Computed values

- tetragonal Lu2AsPO8 (space group No. 119): GGA-PBEsol formation energy from the elements -2.75 eV/atom
- orthorhombic W3TaCN3 (space group No. 25): r2SCAN+SOC formation energy from the elements -0.50 eV/atom
- rhombohedral Al3Ga4InSb8 (space group No. 160): GGA-PBEsol formation energy from the elements -0.10 eV/atom
- rhombohedral Al2Mo3W3 (space group No. 155): r²SCAN formation energy from the elements -0.17 eV/atom
- monoclinic SnCu2MgOSe3 (space group No. 8): MACE-MPA-0 (machine-learned potential) formation energy from the elements -0.69 eV/atom
- hexagonal AlAg6Zn (space group No. 187): MS0 (remark: doubtful: it includes the strain energy of another functional's geometry) formation energy from the elements -0.09 eV/atom
- Pt3Zn2Al (space group Cmmm): GGA-PBEsol formation energy from the elements -0.70 eV/atom
- LiCuAl2O4 (space group R-3m), 2 + 2 superlattice: GGA-PBEsol formation energy from the elements -2.38 eV/atom